## OsPuMg$_2$O$_8$ (Cmmm)
r²SCAN shifted to the HSE06 gap results
refractive index in the long-wavelength limit: 2.56
electronic dielectric constant: 6.55
refractive index at 589 nm: 2.88
static electronic birefringence: 0.543
birefringence at 589 nm: 0.925
direct absorption onset at α = 1 μm⁻¹: 1.60 eV

## PdNa$_2$Se$_2$ (Cmc2$_1$)
r²SCAN shifted to the HSE06 gap results
refractive index in the long-wavelength limit: 2.65
electronic dielectric constant: 7.03
refractive index at 589 nm: 3.42
static electronic birefringence: 0.706
birefringence at 589 nm: 1.208
direct absorption onset at α = 1 μm⁻¹: 2.11 eV

## PuIn$_3$Y$_2$Te$_6$ (C2/m)
r²SCAN+rVV10 shifted to the HSE06 gap results
refractive index in the long-wavelength limit: 3.55
electronic dielectric constant: 12.6
refractive index at 589 nm: 3.76
static electronic birefringence: 0.102
birefringence at 589 nm: 0.275
direct absorption onset at α = 1 μm⁻¹: 0.72 eV

## SnICl (Pnma)
r²SCAN+rVV10 shifted to the HSE06 gap results
refractive index in the long-wavelength limit: 2.49
electronic dielectric constant: 6.20
refractive index at 589 nm: 2.69
static electronic birefringence: 0.251
birefringence at 589 nm: 0.324
Abbe number V$_d$: 9.4

## ZnV2O6 (P-1)
r²SCAN shifted to the HSE06 gap results
refractive index in the long-wavelength limit: 2.28
electronic dielectric constant: 5.20
refractive index at 589 nm: 2.38
static electronic birefringence: 0.132
birefringence at 589 nm: 0.153
Abbe number V$_d$: 18

## NbNdNaKO$_5$ (P4/nmm)
r²SCAN shifted to the HSE06 gap results
refractive index in the long-wavelength limit: 1.87
electronic dielectric constant: 3.49
refractive index at 589 nm: 1.90
static electronic birefringence: 0.012
birefringence at 589 nm: 0.015
Abbe number V$_d$: 38

## PaCr$_2$CdO$_8$ (I-4m2)
r²SCAN+U shifted to the HSE06 gap results
refractive index in the long-wavelength limit: 2.25
electronic dielectric constant: 5.05
refractive index at 589 nm: 2.42
static electronic birefringence: 0.209
birefringence at 589 nm: 0.322
direct absorption onset at α = 1 μm⁻¹: 2.54 eV

## CaSc2Se4 (Cmcm)
r²SCAN shifted to the HSE06 gap results
refractive index in the long-wavelength limit: 2.73
electronic dielectric constant: 7.47
refractive index at 589 nm: 3.15
static electronic birefringence: 0.037
birefringence at 589 nm: 0.150
direct absorption onset at α = 1 μm⁻¹: 2.03 eV

## Pb2UTeO8 (P21/c)
r²SCAN shifted to the HSE06 gap results
refractive index in the long-wavelength limit: 2.11
electronic dielectric constant: 4.47
refractive index at 589 nm: 2.17
static electronic birefringence: 0.106
birefringence at 589 nm: 0.103
Abbe number V$_d$: 26

## NiCuI$_4$ (C2)
r²SCAN+U+rVV10 shifted to the HSE06 gap results
refractive index in the long-wavelength limit: 2.72
electronic dielectric constant: 7.41
refractive index at 589 nm: 2.42
static electronic birefringence: 0.305
birefringence at 589 nm: 0.779
direct absorption onset at α = 1 μm⁻¹: 1.13 eV

## UPaPbS$_6$ (P-31c)
r²SCAN+rVV10 shifted to the HSE06 gap results
refractive index in the long-wavelength limit: 2.78
electronic dielectric constant: 7.72
refractive index at 589 nm: 3.32
static electronic birefringence: 0.186
birefringence at 589 nm: 0.025
direct absorption onset at α = 1 μm⁻¹: 1.57 eV

## MoBe$_2$KF$_8$ (R-3)
r²SCAN+U shifted to the HSE06 gap results
refractive index in the long-wavelength limit: 1.46
electronic dielectric constant: 2.14
refractive index at 589 nm: 1.47
static electronic birefringence: 0.006
birefringence at 589 nm: 0.006
Abbe number V$_d$: 77

## C$_5$H$_6$AgNO$_3$ (P2$_1$)
r²SCAN+rVV10 shifted to the HSE06 gap results
refractive index in the long-wavelength limit: 1.71
electronic dielectric constant: 2.92
refractive index at 589 nm: 1.73
static electronic birefringence: 0.103
birefringence at 589 nm: 0.110
Abbe number V$_d$: 42

## La$_2$OS$_2$ (P2$_1$/c)
r²SCAN shifted to the HSE06 gap results
refractive index in the long-wavelength limit: 2.36
electronic dielectric constant: 5.55
refractive index at 589 nm: 2.47
static electronic birefringence: 0.047
birefringence at 589 nm: 0.057
Abbe number V$_d$: 16

## Rb2Y2SnS6 (C2/m)
r²SCAN+rVV10 shifted to the HSE06 gap results
refractive index in the long-wavelength limit: 2.20
electronic dielectric constant: 4.84
refractive index at 589 nm: 2.35
static electronic birefringence: 0.155
birefringence at 589 nm: 0.245
direct absorption onset at α = 1 μm⁻¹: 2.72 eV

## LaBiCl6 (C2/m)
r²SCAN+rVV10 shifted to the HSE06 gap results
refractive index in the long-wavelength limit: 1.94
electronic dielectric constant: 3.78
refractive index at 589 nm: 2.01
static electronic birefringence: 0.096
birefringence at 589 nm: 0.108
Abbe number V$_d$: 21